crystal; space group; case; method; remark; E_f [eV]
Al3GaP4; No. 8; neutral Al vacancy (V_Al) (site 1 of 3), 32-site supercell, all Δμ = 0 relative to the elemental phases; PBEsol; -; 4.78
Sc6In2GaN9; No. 162; neutral N vacancy (V_N) (site 2 of 3), 36-site supercell, all Δμ = 0 relative to the elemental phases; PET-OMat-S+D3(BJ) (machine-learned potential); -; 4.22
SnGeO4; Cmmm; neutral Ge-on-Sn antisite, 24-atom cell, from the pure elements; PET-OMAD-S+D3(BJ) (machine-learned potential); -; 0.13
Cs2O; R-3m; neutral Cs vacancy, 36-atom cell, O-rich; SevenNet-0 (machine-learned potential); -; 0.18
InAlO3; C2/m; neutral In-on-Al antisite, 30-atom cell, from the pure elements; SevenNet-0 (machine-learned potential); -; 4.19
HfZr2N3; No. 164; neutral interstitial N (N_i), 24-site supercell, all Δμ = 0 relative to the elemental phases; PBEsol; -; 2.94
Al2Se3; R3; neutral Al vacancy (3-fold site), 30-atom cell, Al-rich; r²SCAN; doubtful: the cell, or its vacuum, may be too small for this result; 2.66
TaWS4; No. 164; neutral S-on-W antisite (S_W), 36-site supercell, all Δμ = 0 relative to the elemental phases; LDA; doubtful: it includes the strain energy of another functional's geometry; 5.68